Simulation summary

At the Boltzmann equation in PET-MAD, on a structure that the potential relaxed and DFT didn't level, LiCdGaF<sub>6</sub> in P-31c, No. 163 (temperature: 300) shows a ratio of coherences' conductivity κ<sub>C</sub> to total lattice thermal conductivity at room temperature (Boltzmann equation, machine-learned force field) of 27 %, a MLIP-BTE ratio of four-phonon to total scattering for heat-conducting modes at room temperature of 9 % and a Λ<sub>50</sub> at room temperature (phonon BTE, MLIP) of 4.7 nm.

At the Boltzmann equation in PET-OMat, on a structure that the potential relaxed and DFT didn't level, RuSbAs in P2<sub>1</sub>/c, No. 14 (temperature: 300) shows a ratio of coherences' conductivity κ<sub>C</sub> to total lattice thermal conductivity at room temperature (Boltzmann equation, machine-learned force field) of 1 %, a MLIP-BTE ratio of four-phonon to total scattering for heat-conducting modes at room temperature of 4 % and a Λ<sub>50</sub> at room temperature (phonon BTE, MLIP) of 65.7 nm.

According to Boltzmann equation in PET-MAD, on a structure that the potential relaxed and DFT didn't, Cu<sub>2</sub>AlBSe<sub>4</sub> in I-4, No. 82 (temperature: 300) has a ratio of coherences' conductivity κ<sub>C</sub> to total lattice thermal conductivity at room temperature (Boltzmann equation, machine-learned force field) of 3 %, a MLIP-BTE ratio of four-phonon to total scattering for heat-conducting modes at room temperature of 10 % and a Λ<sub>50</sub> at room temperature (phonon BTE, MLIP) of 115.0 nm.

According to Boltzmann equation in PET-OMat, on a structure that the potential relaxed and DFT didn't, ThP<sub>2</sub> in P2<sub>1</sub>/m, No. 11 (temperature: 300) has a ratio of coherences' conductivity κ<sub>C</sub> to total lattice thermal conductivity at room temperature (Boltzmann equation, machine-learned force field) of 1 %, a MLIP-BTE ratio of four-phonon to total scattering for heat-conducting modes at room temperature of 5 % and a Λ<sub>50</sub> at room temperature (phonon BTE, MLIP) of 34.2 nm.

According to Boltzmann equation in PET-MAD, on a structure that the potential relaxed and DFT didn't, LiCu2VS4 in P-42m (temperature: 300) has a ratio of coherences' conductivity κ<sub>C</sub> to total lattice thermal conductivity at room temperature (Boltzmann equation, machine-learned force field) of 1 %, a MLIP-BTE ratio of four-phonon to total scattering for heat-conducting modes at room temperature of 17 % and a Λ<sub>50</sub> at room temperature (phonon BTE, MLIP) of 83.9 nm.

According to Boltzmann equation in PET-MAD, on a structure that the potential relaxed and DFT didn't, CuBe2BS4 in I-42m (temperature: 300) has a ratio of coherences' conductivity κ<sub>C</sub> to total lattice thermal conductivity at room temperature (Boltzmann equation, machine-learned force field) of 3 %, a MLIP-BTE ratio of four-phonon to total scattering for heat-conducting modes at room temperature of 6 % and a Λ<sub>50</sub> at room temperature (phonon BTE, MLIP) of 175.5 nm.

According to Boltzmann equation in PET-OMat, on a structure that the potential relaxed and DFT didn't, Be<sub>4</sub>UO<sub>7</sub> in F-43m, No. 216 (temperature: 300) has a ratio of coherences' conductivity κ<sub>C</sub> to total lattice thermal conductivity at room temperature (Boltzmann equation, machine-learned force field) of 2 %, a MLIP-BTE ratio of four-phonon to total scattering for heat-conducting modes at room temperature of 3 % and a Λ<sub>50</sub> at room temperature (phonon BTE, MLIP) of 102.8 nm.

According to Boltzmann equation in PET-OMat, on a structure that the potential relaxed and DFT didn't, Ba<sub>3</sub>Co(CN)<sub>3</sub> in P6<sub>3</sub>/m, No. 176 (temperature: 300) has a ratio of coherences' conductivity κ<sub>C</sub> to total lattice thermal conductivity at room temperature (Boltzmann equation, machine-learned force field) of 6 %, a MLIP-BTE ratio of four-phonon to total scattering for heat-conducting modes at room temperature of 17 % and a Λ<sub>50</sub> at room temperature (phonon BTE, MLIP) of 35.7 nm.

At the Boltzmann equation in PET-MAD, on a structure that the potential relaxed and DFT didn't level, PbHfS<sub>3</sub> in Pnma, No. 62 (temperature: 300) shows a ratio of coherences' conductivity κ<sub>C</sub> to total lattice thermal conductivity at room temperature (Boltzmann equation, machine-learned force field) of 25 %, a MLIP-BTE ratio of four-phonon to total scattering for heat-conducting modes at room temperature of 18 % and a Λ<sub>50</sub> at room temperature (phonon BTE, MLIP) of 3.7 nm.

At the Boltzmann equation in PET-MAD, on a structure that the potential relaxed and DFT didn't level, Ca<sub>2</sub>CuGa<sub>2</sub>As<sub>3</sub> in P-6m2, No. 187 (temperature: 300) shows a ratio of coherences' conductivity κ<sub>C</sub> to total lattice thermal conductivity at room temperature (Boltzmann equation, machine-learned force field) of 2 %, a MLIP-BTE ratio of four-phonon to total scattering for heat-conducting modes at room temperature of 6 % and a Λ<sub>50</sub> at room temperature (phonon BTE, MLIP) of 22.6 nm.

According to Boltzmann equation in PET-MAD, on a structure that the potential relaxed and DFT didn't, RbBiTe2 in R-3m (temperature: 300) has a ratio of coherences' conductivity κ<sub>C</sub> to total lattice thermal conductivity at room temperature (Boltzmann equation, machine-learned force field) of 12 %, a MLIP-BTE ratio of four-phonon to total scattering for heat-conducting modes at room temperature of 15 % and a Λ<sub>50</sub> at room temperature (phonon BTE, MLIP) of 7.8 nm.

According to Boltzmann equation in PET-MAD, on a structure that the potential relaxed and DFT didn't, BaCd<sub>2</sub>As<sub>2</sub> in P-3m1, No. 164 (temperature: 300) has a ratio of coherences' conductivity κ<sub>C</sub> to total lattice thermal conductivity at room temperature (Boltzmann equation, machine-learned force field) of 3 %, a MLIP-BTE ratio of four-phonon to total scattering for heat-conducting modes at room temperature of 9 % and a Λ<sub>50</sub> at room temperature (phonon BTE, MLIP) of 40.8 nm.

At the Boltzmann equation in PET-MAD, on a structure that the potential relaxed and DFT didn't level, AuScS<sub>2</sub> in R-3m, No. 166 (temperature: 300) shows a ratio of coherences' conductivity κ<sub>C</sub> to total lattice thermal conductivity at room temperature (Boltzmann equation, machine-learned force field) of 1 %, a MLIP-BTE ratio of four-phonon to total scattering for heat-conducting modes at room temperature of 11 % and a Λ<sub>50</sub> at room temperature (phonon BTE, MLIP) of 39.3 nm.

At the Boltzmann equation in PET-MAD, on a structure that the potential relaxed and DFT didn't level, RbZn11P3I14 in Cm (temperature: 300) shows a ratio of coherences' conductivity κ<sub>C</sub> to total lattice thermal conductivity at room temperature (Boltzmann equation, machine-learned force field) of 45 %, a MLIP-BTE ratio of four-phonon to total scattering for heat-conducting modes at room temperature of 20 % and a Λ<sub>50</sub> at room temperature (phonon BTE, MLIP) of 7.3 nm.

According to Boltzmann equation in PET-MAD, on a structure that the potential relaxed and DFT didn't, MgNb<sub>2</sub>O<sub>4</sub> in Pm, No. 6 (temperature: 300, grain: 20) has a ratio of coherences' conductivity κ<sub>C</sub> to total lattice thermal conductivity at room temperature (Boltzmann equation, machine-learned force field) of 0.0 %, a MLIP-BTE ratio of four-phonon to total scattering for heat-conducting modes at room temperature of 4 %, a Λ<sub>50</sub> at room temperature (phonon BTE, MLIP) of 49.0 nm and a κ<sub>l</sub>,avg (grain size 20 nm, 300 K, MLIP-BTE) of 8.4 W/mK.

According to Boltzmann equation in PET-MAD, on a structure that the potential relaxed and DFT didn't, BaCd<sub>2</sub>P<sub>2</sub> in P-3m1, No. 164 (temperature: 300) has a ratio of coherences' conductivity κ<sub>C</sub> to total lattice thermal conductivity at room temperature (Boltzmann equation, machine-learned force field) of 1 %, a MLIP-BTE ratio of four-phonon to total scattering for heat-conducting modes at room temperature of 22 % and a Λ<sub>50</sub> at room temperature (phonon BTE, MLIP) of 40.5 nm.

According to Boltzmann equation in PET-MAD, on a structure that the potential relaxed and DFT didn't, BaIn<sub>2</sub>O<sub>4</sub> in P2<sub>1</sub>/m, No. 11 (temperature: 300) has a ratio of coherences' conductivity κ<sub>C</sub> to total lattice thermal conductivity at room temperature (Boltzmann equation, machine-learned force field) of 5 %, a MLIP-BTE ratio of four-phonon to total scattering for heat-conducting modes at room temperature of 3 % and a Λ<sub>50</sub> at room temperature (phonon BTE, MLIP) of 20.9 nm.

At the Boltzmann equation in PET-MAD, on a structure that the potential relaxed and DFT didn't level, Li2ZnGeO4 in Pmn21 (temperature: 300) shows a ratio of coherences' conductivity κ<sub>C</sub> to total lattice thermal conductivity at room temperature (Boltzmann equation, machine-learned force field) of 1 %, a MLIP-BTE ratio of four-phonon to total scattering for heat-conducting modes at room temperature of 5 % and a Λ<sub>50</sub> at room temperature (phonon BTE, MLIP) of 75.6 nm.

According to Boltzmann equation in PET-MAD, on a structure that the potential relaxed and DFT didn't, YZnAlC2 in P3m1 (temperature: 300) has a ratio of coherences' conductivity κ<sub>C</sub> to total lattice thermal conductivity at room temperature (Boltzmann equation, machine-learned force field) of 1 %, a MLIP-BTE ratio of four-phonon to total scattering for heat-conducting modes at room temperature of 4 % and a Λ<sub>50</sub> at room temperature (phonon BTE, MLIP) of 77.0 nm.

At the Boltzmann equation in PET-MAD, on a structure that the potential relaxed and DFT didn't level, Ba<sub>2</sub>LaSbO<sub>6</sub> in R-3, No. 148 (temperature: 300) shows a ratio of coherences' conductivity κ<sub>C</sub> to total lattice thermal conductivity at room temperature (Boltzmann equation, machine-learned force field) of 23 %, a MLIP-BTE ratio of four-phonon to total scattering for heat-conducting modes at room temperature of 21 % and a Λ<sub>50</sub> at room temperature (phonon BTE, MLIP) of 2.2 nm.

At the Boltzmann equation in PET-MAD, on a structure that the potential relaxed and DFT didn't level, BaPdO<sub>2</sub> in Cmcm, No. 63 (temperature: 300) shows a ratio of coherences' conductivity κ<sub>C</sub> to total lattice thermal conductivity at room temperature (Boltzmann equation, machine-learned force field) of 4 %, a MLIP-BTE ratio of four-phonon to total scattering for heat-conducting modes at room temperature of 7 % and a Λ<sub>50</sub> at room temperature (phonon BTE, MLIP) of 14.5 nm.

According to Boltzmann equation in PET-MAD, on a structure that the potential relaxed and DFT didn't, RbCdSb in P2<sub>1</sub>3, No. 198 (temperature: 300) has a ratio of coherences' conductivity κ<sub>C</sub> to total lattice thermal conductivity at room temperature (Boltzmann equation, machine-learned force field) of 18 %, a MLIP-BTE ratio of four-phonon to total scattering for heat-conducting modes at room temperature of 8 % and a Λ<sub>50</sub> at room temperature (phonon BTE, MLIP) of 10.2 nm.

At the Boltzmann equation in PET-MAD, on a structure that the potential relaxed and DFT didn't level, K<sub>3</sub>AsSe<sub>4</sub> in R3c, No. 161 (temperature: 300) shows a ratio of coherences' conductivity κ<sub>C</sub> to total lattice thermal conductivity at room temperature (Boltzmann equation, machine-learned force field) of 46 %, a MLIP-BTE ratio of four-phonon to total scattering for heat-conducting modes at room temperature of 23 % and a Λ<sub>50</sub> at room temperature (phonon BTE, MLIP) of 2.1 nm.

At the Boltzmann equation in PET-MAD, on a structure that the potential relaxed and DFT didn't level, KTlSe2 in I4/mcm (temperature: 300) shows a ratio of coherences' conductivity κ<sub>C</sub> to total lattice thermal conductivity at room temperature (Boltzmann equation, machine-learned force field) of 5 %, a MLIP-BTE ratio of four-phonon to total scattering for heat-conducting modes at room temperature of 14 % and a Λ<sub>50</sub> at room temperature (phonon BTE, MLIP) of 21.8 nm.